Simulation summary

| crystal | symmetry | method | remark | energy of mixing from Nb2Au and Ta2Au in the P4/nmm structure [meV/atom] |
|---|---|---|---|---|
| TaNbAu | P4/nmm, no. 129 | r2SCAN+SOC | doubtful: it includes the strain energy of another functional's geometry | 3.880 |